Task: estimate the r²SCAN+rVV10 result for trigonal Bi2Pb5Te2Se6 (P-3m1, trigonal).
Answer: Te 5s orbital occupancy per atom 1.9, normalized first moment of the occupied Te 5s projected density of states about the VBM -10.78 eV, Te 5p orbital occupancy per atom 4.3, normalized first moment of the occupied Te 5p projected density of states about the VBM -2.31 eV, Se 4p orbital occupancy per atom 4.6 and normalized first moment of the occupied Se 4p projected density of states about the VBM -2.49 eV

Task: estimate the r2SCAN result for hexagonal NbAs (P6_3/mmc, hexagonal).
Answer: Nb 4d orbital occupancy per atom 4.4, centroid of the occupied Nb 4d PDOS (EF = 0) -2.59 eV, As 4s orbital occupancy per atom 1.5, centroid of the occupied As 4s PDOS (EF = 0) -11.66 eV, As 4p orbital occupancy per atom 3.5 and centroid of the occupied As 4p PDOS (EF = 0) -3.87 eV

Task: estimate the r²SCAN+rVV10 result for Rb2Cu2HfSe4 (C2/m).
Answer: Rb 4p orbital occupancy per atom 6.0, normalized first moment of the occupied Rb 4p projected density of states about the VBM -12.14 eV, Cu 3d orbital occupancy per atom 9.8, normalized first moment of the occupied Cu 3d projected density of states about the VBM -2.39 eV, Hf 5d orbital occupancy per atom 2.7 and Se 4p orbital occupancy per atom 4.9

Q: What does r²SCAN+U give for monoclinic NH4NiGa2(PO4)3·2H2O (C2/c, monoclinic)?
A: The O 2p orbital occupancy per atom is 5.0 and the normalized first moment of the occupied O 2p projected density of states about the VBM is -3.09 eV.